First-principles data

Task: estimate the rev-vdW-DF2 result for the elementary step CCHCHCHO* + O* → CCHCHCO* + OH* on Pt(111).
Answer: breaking C-H bond distance at the TS 1.19 Å, length of the forming H-O bond in the transition state 1.56 Å, abs(ν$_{imag}$) at the TS, rigid slab 232 cm^-1, net Bader charge of the adsorbate at the transition state -0.94 e and E$_{ZPE}$(TS) − E$_{ZPE}$(IS) -0.09 eV

Task: estimate the rev-vdW-DF2 result for the reaction Cu(hfac)(vtms)* → Cu(CF3C(O)CC(CF3)O)(vtms)* + H* on Al/Cu-terminated η2-CuAl(001) (axes b < c < a) (hfac: hexafluoroacetylacetonate, vtms: vinyltrimethylsilane, SiC5H12) (remark: the barrier may be too low, as DFT didn't follow the whole path; a much lower path may exist; it probably has a faster way to split).
Answer: breaking C-H bond distance at the TS 1.48 Å, abs(ν$_{imag}$) at the TS, rigid slab 931 cm^-1, net Bader charge of the adsorbate at the transition state -1.99 e and E$_{ZPE}$(TS) − E$_{ZPE}$(IS) -0.18 eV

Q: What does rev-vdW-DF2 give for the splitting of surface-bound CH$_{3}$CN into surface-bound CH$_{2}$CN and one hydrogen adatom on the nickel/silicon-terminated (010) face of NiSi (b the shortest axis, c the longest)?
A: The breaking C-H bond distance at the TS is 1.55 Å, the abs(ν$_{imag}$) at the TS, rigid slab is 1024 cm^-1, the net Bader charge of the adsorbate at the transition state is -1.91 e and the E$_{ZPE}$(TS) − E$_{ZPE}$(IS) is -0.17 eV.

Task: estimate the rev-vdW-DF2 result for the reaction Mo((CH3)3CN)2(N(CH3)2)2* → Mo((CH3)3CN)2(CH3NCH2)(N(CH3)2)* + H* on Si-terminated tetragonal MoSi2(112) precovered with 2.4 N(CH3)2 per nm² (1.65 nm² cell).
Answer: breaking C-H bond distance at the TS 1.89 Å, abs(ν$_{imag}$) at the TS, rigid slab 193 cm^-1, net Bader charge of the adsorbate at the transition state -1.37 e and E$_{ZPE}$(TS) − E$_{ZPE}$(IS) -0.12 eV

Task: estimate the rev-vdW-DF2 result for the reaction Ti(N(CH3)2)4* → Ti(CH3NCH2)(N(CH3)2)3* + H* on Si/Ti-terminated C54-TiSi2(131) (axes a < b < c).
Answer: breaking C-H bond distance at the TS 1.65 Å, abs(ν$_{imag}$) at the TS, rigid slab 796 cm^-1, net Bader charge of the adsorbate at the transition state -1.15 e and E$_{ZPE}$(TS) − E$_{ZPE}$(IS) -0.19 eV

Q: What does rev-vdW-DF2 give for the reaction Ru(EtCp)(dmpd)* → Ru(CH3C(CH)CHC(CH2)CH3)(EtCp)* + H* on Ru(10-15) precovered with 1.2 dmpd per nm² (1.69 nm² cell, dmpd: 2,4-dimethylpentadienyl)?
A: The breaking C-H bond distance at the TS is 1.55 Å, the abs(ν$_{imag}$) at the TS, rigid slab is 854 cm^-1, the net Bader charge of the adsorbate at the transition state is -0.58 e and the E$_{ZPE}$(TS) − E$_{ZPE}$(IS) is -0.11 eV.

Q: What does rev-vdW-DF2 give for the reaction N(CH3)2* → CH3NCH2* + H* on Al-terminated θ-CuAl2(001) precovered with 13.7 O per nm² (1.46 nm² cell) (remark: the layer has a lower arrangement that the search missed; the barrier may be too high, as the path starts above the reactants' lowest state; the surface itself rearranges; counts from the reactant's rearranged layer; the top may be too high, as its layer is in a higher form than the reactant's; may include a further rebuilding of the surface)?
A: The breaking C-H bond distance at the TS is 1.66 Å, the abs(ν$_{imag}$) at the TS, rigid slab is 253 cm^-1, the net Bader charge of the adsorbate at the transition state is -0.76 e and the E$_{ZPE}$(TS) − E$_{ZPE}$(IS) is -0.15 eV.

Q: What does rev-vdW-DF2 give for the reaction Ru(Me-amd)2(CO)2* → Ru(CH3NC(CH3)NCH2)(Me-amd)(CO)2* + H* on Al-terminated RuAl(100) precovered with 22.3 Ru per nm² (1.61 nm² cell, Me-amd: N,N'-dimethylacetamidinate) (remark: the search may have missed a lower arrangement of the layer)?
A: The breaking C-H bond distance at the TS is 1.43 Å, the abs(ν$_{imag}$) at the TS, rigid slab is 857 cm^-1, the net Bader charge of the adsorbate at the transition state is -1.08 e and the E$_{ZPE}$(TS) − E$_{ZPE}$(IS) is -0.15 eV.

Task: estimate the rev-vdW-DF2 result for the reaction Zr(N(CH3)2)* → Zr(CH3NCH2)* + H* on Al-terminated D023-ZrAl3(110) (remark: the barrier may be too low, as DFT didn't follow the whole path).
Answer: breaking C-H bond distance at the TS 1.65 Å, abs(ν$_{imag}$) at the TS, rigid slab 931 cm^-1, net Bader charge of the adsorbate at the transition state -0.17 e and E$_{ZPE}$(TS) − E$_{ZPE}$(IS) -0.15 eV

Task: estimate the rev-vdW-DF2 result for dissociation of adsorbed CH$_{3}$CH$_{2}$C into CH$_{3}$CHC* and H* on Si-terminated Mo$_{5}$Si$_{3}$(110).
Answer: breaking C-H bond distance at the TS 1.49 Å, abs(ν$_{imag}$) at the TS, rigid slab 727 cm^-1, net Bader charge of the adsorbate at the transition state -1.68 e and E$_{ZPE}$(TS) − E$_{ZPE}$(IS) -0.12 eV

Task: estimate the rev-vdW-DF2 result for the reaction Ir(CH2CHCHCH2)(Cp)* + O* → Ir(CH2CHCCH2)(Cp)* + OH* on Ir(111) precovered with 7.4 O per nm² (1.61 nm² cell) (remark: the barrier may be too high, as the path starts above the reactants' lowest state; a lower path, on which other bonds change too, may exist).
Answer: breaking C-H bond distance at the TS 1.38 Å, length of the forming H-O bond in the transition state 1.45 Å, abs(ν$_{imag}$) at the TS, rigid slab 911 cm^-1, net Bader charge of the adsorbate at the transition state -0.38 e and E$_{ZPE}$(TS) − E$_{ZPE}$(IS) -0.19 eV

Q: What does rev-vdW-DF2 give for dissociation of adsorbed Ni(C$_{2}$H$_{5}$)Cl into Ni(C$_{2}$H$_{4}$)Cl* and H* on Al-terminated NiAl(100) (remark: the barrier may be too low, as DFT didn't follow the whole path)?
A: The breaking C-H bond distance at the TS is 1.62 Å, the abs(ν$_{imag}$) at the TS, rigid slab is 816 cm^-1, the net Bader charge of the adsorbate at the transition state is -2.21 e and the E$_{ZPE}$(TS) − E$_{ZPE}$(IS) is -0.09 eV.

Q: What does rev-vdW-DF2 give for the reaction Mo(C$_{6}$H$_{6}$)$_{2}$* → Mo(cyclo[CCHCHCHCHCH])(C$_{6}$H$_{6}$)* + H* on Mo(110) precovered with 9.1 CO per nm² (1.75 nm² cell) (remark: the barrier may be too low, as DFT didn't follow the whole path; DFT didn't follow the whole path)?
A: The breaking C-H bond distance at the TS is 2.32 Å, the abs(ν$_{imag}$) at the TS, rigid slab is 395 cm^-1, the net Bader charge of the adsorbate at the transition state is 0.18 e and the E$_{ZPE}$(TS) − E$_{ZPE}$(IS) is -0.16 eV.